Task: estimate the r2SCAN ΔSCF on r2SCAN+rVV10 geometries result for a C atom (in C2H3O2; bonded to 2 O and C) of reacted acetic acid (split into C2H3O2 (on La) and H (on O)) on (0001) face of hexagonal-phase La$_2$O$_3$ after hydroxylation, with OH at an areal density of 10.0 nm⁻² (at a coverage of 0.83/nm²) (remark: not checked against measurements; one of several forms of this termination; the surface is metastable, as it has a lower form; other products may be lower).
Answer: C 1s BE shift due to initial-state effects (ref. C bound to 2 O and C in AcOH vapour) -1.11 eV

Task: estimate the r2SCAN ΔSCF on r2SCAN+rVV10 geometries result for a C atom (bonded to 3 H and C; one of 9 alike) of intact adsorbed Ta(NtBu)(NEt2)3 on pristine Ru(0001) (at a coverage of 0.63/nm²) (remark: not checked against measurements).
Answer: initial-state part of the C 1s shift (relative to C bonded to 3 H and C in gaseous Ta(NtBu)(NEt2)3, a mean over 9 such atoms, after adding the adsorbate-free surface's work function) 1.96 eV